Calculated properties

InGaZnO4 in P2/m, Hg on Ga's site, Ga and Zn ordered in rows, charge 0, spin 1/2, about Cs symmetry | r2SCAN on HSE06 geometries | net spin on all the Ga atoms: -0.01 electrons | net spin on all the Hg atoms: 0.18 electrons | net spin on all the In atoms: 0.00 electrons | net spin on all the O atoms: 0.81 electrons | net spin on all the Zn atoms: 0.02 electrons
β-gallium oxide in C2/m, no. 12, Mn dopant on a Ga site (MnGa), charge +1, spin 3/2, on the Ga site with 6 O at a mean 2.00 Å, about Cs symmetry | HSE06 hybrid DFT | net spin on all the Ga atoms: 0.03 electrons | net spin on all the Mn atoms: 2.99 electrons | net spin on all the O atoms: -0.02 electrons